GaInHf4 [Cmmm]
functional: r²SCAN
density ρ: 11.98 g cm⁻³
mean NN distance: 2.973 Å
unit-cell edge length a: 4.822 Å
b: 10.71 Å
lattice parameter c: 4.826 Å
average distance from the Ga site to its 14 nearest neighbors: 3.191 Å

BiSn2Pd8 [C2/m]
functional: r²SCAN
density ρ: 11.53 g cm⁻³
mean NN distance: 2.682 Å
unit-cell edge length a: 14.75 Å
b: 4.116 Å
lattice parameter c: 6.472 Å
angle β between the conventional lattice vectors a and c: 108.1 deg

Y2Fe8SiGe [Immm]
functional: r²SCAN
density ρ: 6.863 g cm⁻³
mean NN distance: 2.508 Å
unit-cell edge length a: 5.040 Å
b: 7.888 Å
lattice parameter c: 8.829 Å
first-shell ⟨d⟩ at the Fe site: 2.609 Å

Cr3AgS8 [C2/m]
functional: GGA-PBEsol
density ρ: 3.656 g cm⁻³
mean NN distance: 2.126 Å
unit-cell edge length a: 9.848 Å
b: 6.652 Å
lattice parameter c: 7.216 Å
angle β between the conventional lattice vectors a and c: 90.46 deg

Hf3KO2 [Immm]
functional: r²SCAN
density ρ: 9.539 g cm⁻³
mean NN distance: 2.173 Å
unit-cell edge length a: 7.389 Å
b: 7.408 Å
lattice parameter c: 7.716 Å
average distance from the K site to its 3 nearest neighbors: 2.564 Å

Al2CrZr3C2 [P3m1]
functional: GGA-PBEsol
density ρ: 5.423 g cm⁻³
mean NN distance: 2.357 Å
unit-cell edge length a: 3.199 Å
lattice parameter c: 13.94 Å
average distance from the Zr site to its 3 nearest neighbors: 2.257 Å

C3H5AuIN [P2_1/m]
functional: HSE06+D3
density ρ: 3.703 g cm⁻³
mean NN distance: 1.313 Å
unit-cell edge length a: 4.733 Å
b: 6.940 Å
lattice parameter c: 10.40 Å
angle β between the conventional lattice vectors a and c: 95.78 deg

LaPtAuZn2 [P4/nmm]
functional: GGA-PBEsol
density ρ: 11.35 g cm⁻³
mean NN distance: 2.667 Å
unit-cell edge length a: 4.166 Å
lattice parameter c: 11.15 Å
first-shell ⟨d⟩ at the Zn site: 2.579 Å

Al2SnTe [I-42d]
functional: r²SCAN
density ρ: 4.114 g cm⁻³
mean NN distance: 2.671 Å
unit-cell edge length a: 6.220 Å
lattice parameter c: 12.53 Å
average distance from the Te site to its 4 nearest neighbors: 2.761 Å

Cd7Pt [Fm-3m]
functional: r²SCAN
remark: doubtful
density ρ: 10.30 g cm⁻³

Fe5V4Ge [P4/mmm]
functional: GGA-PBEsol
density ρ: 8.076 g cm⁻³
mean NN distance: 2.455 Å
unit-cell edge length a: 2.855 Å
lattice parameter c: 14.02 Å
average distance from the Ge site to its 14 nearest neighbors: 2.616 Å

Cu3CrLa2P4 [P-4m2]
functional: r²SCAN
density ρ: 6.188 g cm⁻³
mean NN distance: 2.539 Å
unit-cell edge length a: 4.281 Å
lattice parameter c: 9.436 Å
first-shell ⟨d⟩ at the Cu site: 2.417 Å

Ta6AgAu [Pm-3]
functional: r²SCAN
density ρ: 16.26 g cm⁻³
mean NN distance: 2.679 Å
unit-cell edge length a: 5.217 Å
average distance from the Ta site to its 14 nearest neighbors: 3.032 Å

Pd5NiSi6 [C2/m]
functional: GGA-PBEsol
density ρ: 7.834 g cm⁻³
mean NN distance: 2.535 Å
unit-cell edge length a: 12.66 Å
b: 4.243 Å
lattice parameter c: 7.312 Å
angle β between the conventional lattice vectors a and c: 125.0 deg

K3MgZn2P3O12 [C2]
functional: GGA-PBEsol
density ρ: 2.751 g cm⁻³
mean NN distance: 1.762 Å
unit-cell edge length a: 17.11 Å
b: 7.657 Å
lattice parameter c: 5.412 Å
angle β between the conventional lattice vectors a and c: 108.4 deg

V3NbAl2N2 [P3m1]
functional: r²SCAN
density ρ: 5.600 g cm⁻³
mean NN distance: 2.205 Å
unit-cell edge length a: 2.886 Å
lattice parameter c: 13.48 Å
average distance from the V site to its 3 nearest neighbors: 2.007 Å

Al6Pt3Ni2Co [Pm]
functional: r²SCAN
density ρ: 9.790 g cm⁻³
mean NN distance: 2.528 Å
unit-cell edge length a: 6.424 Å
b: 3.150 Å
lattice parameter c: 8.152 Å
angle β between the conventional lattice vectors a and c: 108.3 deg

RuFeNb6 [Pm-3]
functional: r²SCAN
density ρ: 8.958 g cm⁻³
mean NN distance: 2.611 Å
unit-cell edge length a: 5.097 Å
average distance from the Ru site to its 12 nearest neighbors: 2.853 Å

NbB3 [R-3m]
functional: r²SCAN
density ρ: 5.783 g cm⁻³
mean NN distance: 1.872 Å
unit-cell edge length a: 3.048 Å
lattice parameter c: 26.84 Å
average distance from the Nb site to its 10 nearest neighbors: 2.398 Å

LaAu2 [Cmmm]
functional: GGA-PBEsol
density ρ: 12.70 g cm⁻³
mean NN distance: 2.907 Å
unit-cell edge length a: 4.734 Å
b: 8.177 Å
lattice parameter c: 3.599 Å
average distance from the La site to its 14 nearest neighbors: 3.316 Å

TlY2CsTe4 [P-6m2]
functional: HSE
density ρ: 5.733 g cm⁻³
mean NN distance: 3.236 Å
unit-cell edge length a: 4.478 Å
lattice parameter c: 17.11 Å
average distance from the Te site to its 3 nearest neighbors: 3.101 Å

ReVZr2Ge2 [P-4m2]
functional: GGA-PBEsol
density ρ: 9.406 g cm⁻³
mean NN distance: 2.651 Å
unit-cell edge length a: 3.733 Å
lattice parameter c: 7.157 Å
average distance from the Re site to its 8 nearest neighbors: 2.626 Å

PbGaLaCa [Amm2]
functional: r²SCAN
density ρ: 6.272 g cm⁻³
mean NN distance: 3.056 Å
unit-cell edge length a: 4.422 Å
b: 4.754 Å
lattice parameter c: 11.48 Å
average distance from the Pb site to its 2 nearest neighbors: 2.883 Å

VK2Cl5Br [I4mm]
functional: r²SCAN
density ρ: 2.697 g cm⁻³
mean NN distance: 2.581 Å
unit-cell edge length a: 6.883 Å
lattice parameter c: 10.04 Å
average distance from the K site to its 12 nearest neighbors: 3.480 Å

Nb3TaAs4 [Cm]
functional: r²SCAN
density ρ: 8.987 g cm⁻³
mean NN distance: 2.620 Å
unit-cell edge length a: 12.26 Å
b: 3.450 Å
lattice parameter c: 6.912 Å
angle β between the conventional lattice vectors a and c: 106.4 deg

Al5Ti4Ir [P4/mmm]
functional: r²SCAN
density ρ: 5.496 g cm⁻³
mean NN distance: 2.761 Å
unit-cell edge length a: 2.852 Å
lattice parameter c: 19.26 Å
average distance from the Ti site to its 8 nearest neighbors: 2.847 Å

RbKNaAuF6 [F-43m]
functional: r²SCAN
density ρ: 4.763 g cm⁻³
mean NN distance: 2.309 Å
unit-cell edge length a: 8.615 Å

PtHf2Zr2Se10 [P3m1]
functional: r2SCAN+rVV10
density ρ: 6.838 g cm⁻³
mean NN distance: 2.646 Å
unit-cell edge length a: 3.756 Å
lattice parameter c: 30.29 Å
average distance from the Hf site to its 6 nearest neighbors: 2.668 Å

MnGe4Te5 [I4]
functional: GGA-PBEsol
remark: not the ground state
density ρ: 6.486 g cm⁻³
mean NN distance: 2.844 Å
unit-cell edge length a: 9.260 Å
lattice parameter c: 5.872 Å
average distance from the Te site to its 6 nearest neighbors: 2.933 Å

SNF3 [Pnma]
functional: HSE06+D3
density ρ: 2.239 g cm⁻³
mean NN distance: 1.485 Å
minimum distance from N to its nearest neighbors: 1.401 Å
longest N–neighbour distance in the first coordination sphere: 1.401 Å

Lu4Cu4Se7S [Imm2]
functional: r²SCAN
density ρ: 6.295 g cm⁻³
mean NN distance: 2.471 Å
unit-cell edge length a: 8.480 Å
b: 8.510 Å
lattice parameter c: 11.25 Å
average distance from the Lu site to its 4 nearest neighbors: 2.652 Å

Hg2CuTi-type CoMn2Ge, -0.75% (001) biaxial strain
functional: GGA-PBEsol
remark: doubtful
density ρ: 8.940 g cm⁻³
mean NN distance: 2.442 Å
minimum distance from Co to its nearest neighbors: 2.442 Å
longest Co–neighbour distance in the first coordination sphere: 2.442 Å
strain component in the direction normal to (001): 1.062 %